Calculated properties

PdSnS [P213], neutral S vacancy, 24-atom cell, from the pure elements
functional: r2SCAN
defect formation energy: 2.16 eV

Au5CuBi4 [I4]
functional: r2SCAN
elastic constant C33: 113.2 GPa
elastic constant C44: 16.96 GPa
Poisson's ratio (Hill average): 0.380
longitudinal speed of sound in a polycrystal: 2.713 km/s
transverse speed of sound in a polycrystal: 1.194 km/s
elastic Debye temperature: 141.9 K

CaMgCu [P4/nmm], (100)-oriented surface, 4.2 Å film
functional: SG4
remark: doubtful
density of states within about 0.2 eV of the Fermi level: 0.543 states/eV per atom

Mg2In3MnS8 [R-3m], V(Mg) (q = 0) center, 28-atom cell
functional: r2SCAN
density of states within about 0.4 eV of the Fermi level: 0.239 states/eV per atom
spin polarisation near the Fermi level: 27.02 %
net spin moment of the cell: 6 μB
largest spin moment on one atom: 3.379 μB

Pt7Ag5 [C2/m]
functional: MS1
density of states within about 0.4 eV of the Fermi level: 0.651 states/eV per atom

TiAu8 [I4/mmm]
functional: PET-OMat-S (machine-learned potential)
shear modulus (Hill average): 17.32 GPa
Young's modulus (Hill average): 49.79 GPa
elastic constant C11: 149.2 GPa
elastic constant C12: 117.0 GPa
elastic constant C13: 127.1 GPa
elastic constant C33: 145.4 GPa

dicalcium cuprate [Immm], Cd(Ca) center, 1 in 10
functional: r2SCAN
lattice constant a: 3.240 Å
lattice constant b: 3.784 Å
lattice constant c: 12.10 Å
mean distance from the doped site to its 7 nearest neighbours: 2.453 Å
change in volume per atom: -0.289 %

Ag2Cu3NiSn2 [Pmm2], Ni(Cu) (q = 0) center (next to 4 Ag, 4 Cu and 4 Sn), 32-atom cell
functional: r2SCAN
density of states within about 0.4 eV of the Fermi level: 0.364 states/eV per atom

ordered Ta0.5Nb0.5N [P3m1], Ti(Nb) center (site 4 of 4), 8.33% Ti
functional: optB88-vdW
density of states within about 0.4 eV of the Fermi level: 0.222 states/eV per atom

Ca3La3Sn4 [Amm2], Y(La) center (site 1 of 2), 1 in 9
functional: r²SCAN+D3(BJ)+SOC
remark: doubtful: it includes the strain energy of another functional's geometry
substitution energy: 0.28 eV

FeCo2Pt [P4/mmm], Zn(Fe) center, 25% Zn
functional: r2SCAN
density of states within about 0.4 eV of the Fermi level: 0.721 states/eV per atom
spin polarisation near the Fermi level: -66.22 %
net spin moment of the cell: 25.15 μB
largest spin moment on one atom: 3.118 μB

TaNb2Mo9 [Immm]
functional: HSE06
density of states within about 0.4 eV of the Fermi level: 0.417 states/eV per atom
energy of mixing from NbMo3 and TaMo3 in the Fm-3m structure: -0.112 meV/atom

LiHoSe2 [R-3m]
functional: r2SCAN
largest spin moment on one atom: 3.922 μB

Au2AgIn2Sn [P-4m2], neutral In-on-Ag antisite, 24-atom cell, from the pure elements
functional: optB88-vdW
remark: doubtful: it includes the strain energy of another functional's geometry
defect formation energy: -0.60 eV

SnSi5C6 [P-4m2], Sb substituting for Sn, 1 in 4
functional: r²SCAN+SOC
calculated widest gap near the Fermi level: 1.330 eV
calculated gap between filled and empty levels: 0.000 eV

Ta5Mo2 [I4/mmm]
functional: r2SCAN
lattice constant a: 3.240 Å
lattice constant c: 22.99 Å
density: 15.10 g/cm³
mean distance to the nearest neighbour: 2.797 Å
shortest distance between two atoms: 2.770 Å

L12 CrPt3 [Pm-3m], Nb substituting for Cr, 1 in 8
functional: r²SCAN-L
remark: doubtful
net spin moment of the cell: 20.69 μB

Rb2MgClBr3 [Immm]
functional: MS-B86bl
mean electron mass: 0.41 electron masses

CaPd2Ga3 [P6/mmm], Y substituting for Ca, 1 in 6
functional: HSE06
density of states within about 0.4 eV of the Fermi level: 0.351 states/eV per atom

BaPtBi3 [P1], Cs(Ba) center, 1 in 6
functional: r2SCAN
lattice constant a: 6.662 Å
lattice constant b: 6.620 Å
lattice constant c: 7.161 Å
mean distance from the doped site to its 16 nearest neighbours: 3.890 Å
change in volume per atom: 0.544 %

FeRhS4 [P2_1/c], (010)-oriented surface, 11.0 Å film
functional: PBEsol
surface energy: 0.80 J/m²

In3BiTe4 [I4/mmm], (100) surface, 6.2 Å film
functional: LDA
remark: doubtful
density of states within about 0.2 eV of the Fermi level: 0.414 states/eV per atom

ZrPtSi [Pnma]
functional: LDA
remark: doubtful: it includes the strain energy of another functional's geometry
energy of formation: -1.22 eV per atom

Ag2GeTe3 [Cmc2_1], (010)-oriented surface, 3.8 Å film
functional: PBEsol+D3(BJ)
remark: doubtful: it includes the strain energy of another functional's geometry
surface energy: 0.49 J/m²